Computed values

Ni-terminated δ-Ni₂Si(100) (axes b < a < c) precovered with 3.8 N(CH₃)₂ per nm² with adsorbed atomic Cl, slab area 1.05 × 10⁻¹⁴ cm² per cell / rev-vdW-DF2 (remark: the layer rearranges into a higher form than its reference, and a lower one may exist) / minimum adsorbate–surface Cl–Ni distance 2.32 Å